{"compound": "Ti2PdPt", "space_group": "C2/m", "method": "PET-OMAD-S (machine-learned potential)", "mean atomic volume [A^3/atom]": 15.0}
{"compound": "Ca2BiI", "space_group": "R-3m", "system": "neutral Bi vacancy, 28-atom cell, from the pure elements", "method": "r²SCAN", "remark": "doubtful", "formation enthalpy [eV]": 3.77}
{"compound": "RuRh2NiAl4", "space_group": "Amm2", "system": "neutral antisite Ni on the Rh sublattice (site 1 of 2), 32-atom cell, from the pure elements", "method": "HSE", "remark": "doubtful: it includes the strain energy of another functional's geometry", "formation enthalpy [eV]": 1.83}
{"compound": "RbAgI2", "space_group": "I-4m2", "method": "r2SCAN-L", "directionally averaged hole effective mass (harmonic mean) [m_0]": 0.796}
{"compound": "ordered AlP0.8As0.2", "space_group": "Cm", "method": "HISS", "calculated lowest direct bandgap [eV]": 2.842}
{"compound": "ordered GaP0.5Sb0.5", "space_group": "P1", "system": "neutral Ga self-interstitial, 24-atom cell, from the pure elements", "method": "HSE", "remark": "doubtful: it includes the strain energy of another functional's geometry", "formation enthalpy [eV]": 2.73}
{"compound": "Mg3Cd3STe5", "space_group": "P3m1", "method": "r²SCAN", "calculated widest DOS gap near the Fermi level EF [eV]": 1.051, "calculated energy gap between occupied and unoccupied states [eV]": 1.051}
{"compound": "cubic uranium(IV) oxide", "method": "r²SCAN", "remark": "doubtful", "D(E) averaged from about 0.4 eV below to about 0.4 eV above EF [states/eV per atom]": 1.366, "spin polarization P close to the Fermi level [%]": 99.48}